Formula  Symmetry  Case  experiment  Theory  Remark  Result
WC-type NbN  P-6m2  neutral H interstitial, under -0.8% of biaxial strain in the (0001) plane, 36-atom cell, N-rich  -  DFT (PBE)  -  energy of formation 0.91 eV
ScNbB<sub>2</sub>  No. 26  neutral Sc-on-Nb antisite defect (Sc<sub>Nb</sub>), 32-atom cell  -  DFT-LDA  -  D(E) averaged from about 0.4 eV below to about 0.4 eV above E<sub>F</sub> 0.553 states/eV per atom
HgSnCO  R3m  -  -  hybrid DFT (HSE06)  -  calculated largest gap near E<sub>F</sub> 0.356 eV; calculated energy of the lowest unoccupied state relative to the highest occupied state 0.356 eV
Pb<sub>6</sub>SnGeI<sub>16</sub>  -  nanosheet  -  DFT (PBE)  -  calculated energy band gap 2.20 eV
3R-MoSe<sub>2</sub>  No. 160  nanosheet, 3 layers  bulk MoSe2 (2H, P63/mmc): smallest direct gap 1.6 eV  LDA (VWN)  -  calculated lowest direct band-gap energy E<sub>dir</sub> 1.408 eV
Hf<sub>2</sub>Sn<sub>2</sub>Se<sub>3</sub>S<sub>5</sub>  No. 8  -  -  MACE-MPA-0+D3(BJ) (machine-learned potential)  -  G<sub>VRH</sub> 21.54 GPa; E<sub>VRH</sub> 53.92 GPa; highest zone-center phonon frequency of the computed cell 312.9 1/cm; energy of mixing ΔE<sub>mix</sub> (reference states: HfSnS<sub>4</sub> and HfSnSe<sub>4</sub>, both in space group P3m1) -6.588 meV per atom; VRH Poisson's ratio 0.251
CoNi2Si6  I4/mmm  -  -  DFT (PBE)  -  D(E) averaged from about 0.2 eV below to about 0.2 eV above E<sub>F</sub> 0.172 states/eV per atom
Al2CTe  R3m  -  -  DFT (PBE)  -  min. optical phonon freq. at Γ (imag. as negative) 110.3 1/cm
Ge  -  (110) slab, 18.3 Å film, hydrogen-capped  -  DFT (r2SCAN)  -  surface energy γ relative to the bulk crystal and gas-phase H<sub>2</sub> 0.337 J/m2
ZrTiSe<sub>4</sub>  No. 10  nanosheet, 1 layer  -  DFT (r2SCAN)  -  work function φ 5.44 eV
MgCdZnTe3  P3m1  neutral Cd vacancy, 24-atom cell  -  BLYP  doubtful: the moment doesn't fit the electron count, so bands are partly filled on this k-mesh  net spin magnetic moment per cell 0.778 μ_B; largest local spin magnetic moment μ<sub>spin</sub> 0.081 μ_B
MgZn2O3  Imm2  (010) surface, 14.7 Å film  -  DFT (PBE)  -  mean nearest-neighbor separation 1.962 Å; slab thickness between the outermost nuclei 12.99 Å; min. internuclear distance 1.876 Å
PtNiSi<sub>2</sub>  No. 31  (010) slab, 10.8 Å film  -  WC  -  D(E) averaged from about 0.2 eV below to about 0.2 eV above E<sub>F</sub> 0.345 states/eV per atom
ZrTa<sub>2</sub>Au  No. 40  -  -  PET-MAD-S 1.6 (machine-learned potential)  -  bulk modulus 146 GPa
Ga2AsSb  -  (11-20) film, about 8 Å thick ({110} on the underlying cubic axes), with P for the outermost As  -  DFT (PBEsol)  -  electron affinity (EA) 4.04 eV
MgZrN<sub>2</sub>  No. 166  (11-20) slab, 6.4 Å film  -  r2SCAN+rVV10  -  IP 4.17 eV